* bare Ru(0001), intact adsorbed RuO4, coverage 0.99 per nm²: r²SCAN on r²SCAN+rVV10 geometries (remark: partly dissociated, with a bond stretched by over 18%; at best metastable, as a reacted form is lower) work function with the adsorbate 5.51 eV
* clean Mo(110), intact adsorbed SiHCl3, coverage = 0.89/nm2: r²SCAN on r²SCAN+rVV10 geometries (remark: at best metastable, as a reacted form is lower) work function with the adsorbate 3.58 eV